r2SCAN predicts that Y2ScSi2 (space group Immm) has a calculated band gap of 0.00 eV. HSE06 gives RbCu9HgMnSb4S13 (space group P1) a calculated band gap of 1.89 eV. r2SCAN gives SrCaZr₂O₆ (space group #148) a calculated band gap of 5.35 eV. r2SCAN gives Ni₃Al₄O₉ (space group #8) a calculated band gap of 2.51 eV. HSE06 predicts that Gd₃YO₆ (space group #148) has a calculated band gap of 5.52 eV. r2SCANh predicts that Rb₃La₃Ta₄NbReO₂₁ (space group #1) has a calculated band gap of 1.78 eV. QSGW gives Zn2H2O (space group I-4m2) a calculated band gap of 5.56 eV. r2SCAN predicts that GeSiO₄ (space group #152) has a calculated band gap of 5.17 eV. HSE06 predicts that Ag₂₄(CO₄)(AsO₄)₆(SO₄) (space group #146) has a calculated band gap of 1.24 eV. r2SCAN+U predicts that Gd₇Cu₁₆TiO₃₂ (space group #1) has a calculated band gap of 0.29 eV. HSEsol predicts that Ba₁₇HgSb₆(BO₃)₆ (space group #157) has a calculated band gap of 1.76 eV. HSE06 gives BaCuScSe₃ (space group #63) a calculated band gap of 1.46 eV. r2SCAN predicts that Tb₅SiSe₄ (space group #87) (remark: 4f levels left out) has a calculated band gap of 0.00 eV. r2SCAN gives ZnRuF₇ (space group #74) a calculated band gap of 1.76 eV. HSE06 gives TiTaO₄ (space group #109) a calculated band gap of 1.91 eV. r2SCANh predicts that Cd7GaP16 (space group P1) has a calculated band gap of 1.32 eV.